| Formula | System | Theory | Remark | Result |
|---|---|---|---|---|
| a-InGaZnO4 (low density, 5.24 g/cc) | O atom (bonded to 1 In, 1 Ga and 1 Zn; 2.77 Å from the defect) at interstitial H (charge -1; as a hydroxyl; nearest metals Zn at 2.4 Å, In at 2.6 Å, In at 3.0 Å, Ga at 3.2 Å and Ga at 3.2 Å) | HSE06 on r2SCAN geometries | such values missed their lab check; a learned potential made the glass; metals trap two of the electrons, and in HSE06 such forms are almost never as stable as charge +1; includes a lasting rearrangement of the glass | electric quadrupole coupling constant C_Q of the O-17 nucleus 5.34 MHz |
| non-crystalline In–Ga–Zn oxide with [In]:[Ga]:[Zn] = 5:1:3 | O atom (bonded to 4 In at 2.11 to 2.27 Å), defect-free, melt-quenched sample 2 | LAK on r2SCAN geometries | such values missed their lab check; a learned potential made the glass | electric quadrupole coupling constant C_Q of the O-17 nucleus 0.88 MHz |
| amorphous In-Ga-Zn oxide (In:Ga:Zn = 1:2:1) | O atom (bonded to 3 Ga and 1 Zn; 3.13 Å from the defect) at an O vacancy (charge +2; the missing O was bonded to 2 Ga and 1 Zn; nearest metals Zn at 2.2 Å, Ga at 2.3 Å, Ga at 2.6 Å, Zn at 3.3 Å and Zn at 3.5 Å) | r2SCAN | such values missed their lab check; a learned potential made the glass | electric quadrupole coupling constant C_Q of the O-17 nucleus 5.04 MHz; quadrupolar asymmetry 0.28 |
| non-crystalline In–Ga–Zn oxide with [In]:[Ga]:[Zn] = 1:3:2 | O atom (bonded to 2 Ga and 1 Zn; 2.67 Å from the defect) at interstitial H (charge -1; as a hydroxyl; nearest metals Zn at 2.4 Å, Zn at 2.5 Å, Zn at 2.8 Å, In at 2.9 Å and Ga at 2.9 Å) | HSE06 on r2SCAN geometries | such values missed their lab check; a learned potential made the glass; metals trap two of the electrons, and in HSE06 such forms are almost never as stable as charge +1 | electric quadrupole coupling constant C_Q of the O-17 nucleus 5.38 MHz |
| non-crystalline In–Ga–Zn oxide with [In]:[Ga]:[Zn] = 2:1:1 | O atom (bonded to 2 Ga and 1 Zn; 3.64 Å from the defect) at an O vacancy (charge +2; the missing O was bonded to 2 In and 1 Zn; nearest metals In at 2.5 Å, In at 2.5 Å, Zn at 2.6 Å, Ga at 2.7 Å and Ga at 3.4 Å) | HSE06 on r2SCAN geometries | such values missed their lab check; a learned potential made the glass | electric quadrupole coupling constant C_Q of the O-17 nucleus 4.99 MHz |
| non-crystalline In–Ga–Zn oxide with [In]:[Ga]:[Zn] = 2:1:2 | O atom (bonded to 2 In, 1 Ga and 1 Zn; 2.76 Å from the defect) at an O vacancy holding one H (charge +1; as H on metal; the missing O was bonded to 3 In; nearest metals In at 2.1 Å, In at 2.1 Å, In at 2.6 Å, In at 3.3 Å and Zn at 3.5 Å) | LAK on r2SCAN geometries | such values missed their lab check; a learned potential made the glass; the sign means little, as η is near 1 | electric quadrupole coupling constant C_Q of the O-17 nucleus -3.17 MHz |